DFT results

Ti3Ir4In [P4/mmm] / PBEsol+DMFT / largest lasting magnetic moment of any d shell in the paramagnetic regime: 0.103 μ_B / instantaneous d-shell moment (maximum over sites): 1.551 μ_B
Mn5Al8 [R3m] / PBEsol+DMFT / largest lasting magnetic moment of any d shell in the paramagnetic regime: 0.754 μ_B / instantaneous d-shell moment (maximum over sites): 2.106 μ_B
CoPt2Ni2 [I4mm], neutral platinum monovacancy (next to 4 Co, 4 Ni and 4 Pt), simulation box of 25 atoms / PBEsol+DMFT / largest lasting magnetic moment of any d shell in the paramagnetic regime: 1.487 μ_B / instantaneous d-shell moment (maximum over sites): 1.849 μ_B
FeCo4Al5 [P4/mmm], neutral aluminum monovacancy (site 2 of 3), simulation box of 40 atoms / PBEsol+DMFT / largest lasting magnetic moment of any d shell in the paramagnetic regime: 0.992 μ_B / instantaneous d-shell moment (maximum over sites): 1.904 μ_B
(10-10) YNb2B6 surface [P6/mmm], slab thickness = 9.4 Å / PBEsol+DMFT / largest lasting magnetic moment of any d shell in the paramagnetic regime: 0.067 μ_B / instantaneous d-shell moment (maximum over sites): 1.694 μ_B / quasiparticle mass renormalisation: 1.048
BaVNiAs2 [I-4m2] / PBEsol+DMFT / largest lasting magnetic moment of any d shell in the paramagnetic regime: 1.062 μ_B / instantaneous d-shell moment (maximum over sites): 2.147 μ_B
Fe6BGe2 [P-62m] / PBEsol+DMFT / largest lasting magnetic moment of any d shell in the paramagnetic regime: 1.607 μ_B / instantaneous d-shell moment (maximum over sites): 2.192 μ_B
(110) Ti2FeIr surface [Fm-3m], slab thickness = 8.5 Å / PBEsol+DMFT / largest lasting magnetic moment of any d shell in the paramagnetic regime: 0.331 μ_B / instantaneous d-shell moment (maximum over sites): 1.813 μ_B / quasiparticle mass renormalisation: 1.289
Pt4Pd3Al [Fmmm] / PBEsol+DMFT / largest lasting magnetic moment of any d shell in the paramagnetic regime: 0.093 μ_B / instantaneous d-shell moment (maximum over sites): 0.819 μ_B / quasiparticle mass renormalisation: 1.054
MnRh2Ga4 [P4/mmm], neutral gallium monovacancy, simulation box of 28 atoms / PBEsol+DMFT / largest lasting magnetic moment of any d shell in the paramagnetic regime: 3.058 μ_B / instantaneous d-shell moment (maximum over sites): 3.319 μ_B
Ti2Mn2Ir2ZnAl [P-4m2] / PBEsol+DMFT / largest lasting magnetic moment of any d shell in the paramagnetic regime: 2.374 μ_B / instantaneous d-shell moment (maximum over sites): 2.869 μ_B
La3RhAl3Sn2 [P-62m] / PBEsol+DMFT / largest lasting magnetic moment of any d shell in the paramagnetic regime: 0.032 μ_B / instantaneous d-shell moment (maximum over sites): 1.206 μ_B / quasiparticle mass renormalisation: 1.014